Simulation summary

Sc2BiS (R-3m, No. 166), As dopant on a Bi site (As_Bi), 1 out of 7 by PBEsol => density of states within about 0.4 eV of the Fermi energy 0.522 states/eV per atom
Mo2Ga2C (P63/mmc, No. 194), Sn dopant on a Ga site (Sn_Ga), 1 out of 16 by HSE06 => density of states within about 0.4 eV of the Fermi energy 0.292 states/eV per atom
(101)-oriented calcium dichloride surface (P42/mnm, No. 136), 3.5 Å thick film by r2SCAN => VBM depth below vacuum 7.00 eV
Hf3PdNiCuAl3 (P-6) by PET-OMat-S (machine-learned potential) => volume 16.5 Å3/atom
CuAlS2 (P-4m2), Te substituting for S, 1 in 32 by HSE06 => calculated widest band gap in the vicinity of the Fermi level 2.534 eV, calculated highest occupied to lowest unoccupied eigenvalue gap 2.534 eV; vs lab value: undoped CuAlS2 (chalcopyrite, I-42d): band gap 3.5 eV (298 K)
CoNiCu2 (P-6m2, No. 187), Zn dopant on a Cu site (Zn_Cu) (next to 6 Cu and 6 Ni), 25% Zn-doped by r2SCAN => density of states within about 0.4 eV of the Fermi energy 0.634 states/eV per atom, spin polarization near EF -38.04 %, total magnetization of the cell 4.316 μB, maximum site-projected spin moment 1.964 μB
Fe5Co3Pd2 (P4/mmm, No. 123) by r2SCAN => B0 185 GPa
Cu2CdGeSe2S2 (Fmm2, No. 42) by LDA => median photon energy of the optical transitions 3.041 eV, energy relative to the composition-weighted average of Cu2CdGeSe4 and Cu2CdGeS4 in their I-42m forms 6.759 meV atom⁻¹